{"formula": "otherwise H-covered 4H-SiC(000-1) with bilayer steps", "case": "reaction CH3* → CH2* + H* (decomposition of an adsorbed fragment; the group's H moves to a surface Si atom that is two bonds from its site) at two neighbouring atoms of a step's edge (Si-CH3 and bare Si), 2.62 nm² cell", "xc": "transition-state theory on ωB97M-V//r²SCAN+rVV10", "remark": "r2SCAN+rVV10 missed its lab check on barriers", "log10 k (k in s⁻¹) at 1100 °C": 7.9, "log10 k (k in s⁻¹) at 1350 °C": 8.7, "log10 k (k in s⁻¹) at 1600 °C": 9.3}